* AlH3(N(CH3)3)* → AlH3* + N(CH3)3* on Ru(0001) precovered with 11.8 F per nm², 1.02 nm² cell: optB88-vdW//rev-vdW-DF2 (remark: the same calculation in rev-vdW-DF2 missed its lab check on clean surfaces' barriers; an adsorbed state may be short-lived; it may split as it lands; only an estimate, as no saddle converged) transition-state energy relative to the adsorbed reactant 2.70 eV
* the reaction Pt(CH3)2(CO)* → Pt(CH3)2* + CO* on Pt(111): rev-vdW-DF2 (remark: this method missed its lab check) transition-state energy relative to the adsorbed reactant 0.25 eV
* elementary step HCOOH* ⟶ HCOO* + H* on an Ir(111) surface precovered with hexafluoroacetylacetonate at 1.9 nm⁻², 1.61 nm² cell, hfac: hexafluoroacetylacetonate: RPBE//rev-vdW-DF2 (remark: the reactant is unbound in this method, so this means little) transition-state energy relative to the adsorbed reactant 0.54 eV
* reaction Cu(hfac)(cod)* → Cu(cod)* + hfac* on Al-terminated θ-CuAl2(001) precovered with 1.6 hfac per nm², 1.83 nm² cell, cod: 1,5-cyclooctadiene, hfac: hexafluoroacetylacetonate: RPBE//rev-vdW-DF2 (remark: the surface itself rearranges; the layer rearranges into a higher form than its reference, and a lower one may exist; an adsorbed state may be short-lived; it may split as it lands; the barrier may be far too high, as the path may not begin at the reactant's lowest pose; the reactant is unbound in this method, so this means little) transition-state energy relative to the adsorbed reactant 0.80 eV
* BH3(ads) → BH2(ads) + H(ads) on Rh(211) at a B precoverage of 10.3 nm⁻², 1.07 nm² cell: rev-vdW-DF2 (remark: this method missed its lab check on clean surfaces' barriers) transition-state energy relative to the adsorbed reactant 0.32 eV, activation energy of the reverse reaction from the separately adsorbed products 0.71 eV, transition-state level on the energy profile, with the gas-phase reactant as zero -2.31 eV, transition-state energy relative to that on the clean surface, both referenced to the gas phase 0.21 eV
* MoCl4* → MoCl3* + Cl* on Mo(321) precovered with 7.2 CH3/nm², 1.11 nm² cell: r2SCAN+rVV10//rev-vdW-DF2 (remark: the same calculation in rev-vdW-DF2 missed its lab check on clean surfaces' barriers; the layer rearranges into a higher form than its reference, and a lower one may exist; an adsorbed state may be short-lived; the saddle has no imaginary mode on a rigid slab; the search may have missed a lower arrangement of the layer) transition-state energy relative to the adsorbed reactant 0.31 eV
* cyclo[C(CHCH2)CHCHCHCH]* + * → cyclo[C(CHCH)CHCHCHCH]* + H* on RuAl(110) (Al/Ru-terminated): optB88-vdW//rev-vdW-DF2 (remark: the same calculation in rev-vdW-DF2 missed its lab check) transition-state energy relative to the adsorbed reactant 0.28 eV
* surface dissociation step CH3F* + * → CH3* + F* on Hf/N-terminated HfN(100): RPBE//rev-vdW-DF2 (remark: a structure isn't fully relaxed) transition-state energy relative to the adsorbed reactant 0.30 eV, transition-state level on the energy profile, with the gas-phase reactant as zero 0.29 eV
* the reaction Ni(iPr-amd)2* → Ni(CH3CH(CH2)NC(CH3)NCH(CH3)CH3)(iPr-amd)* + H* on Al/Ni-terminated NiAl(110) precovered with 12.2 Al per nm², 1.64 nm² cell, iPr-amd: N,N'-diisopropylacetamidinate: optB88-vdW//rev-vdW-DF2 (remark: the same calculation in rev-vdW-DF2 missed its lab check on clean surfaces' barriers; the surface itself rearranges) transition-state energy relative to the adsorbed reactant 1.31 eV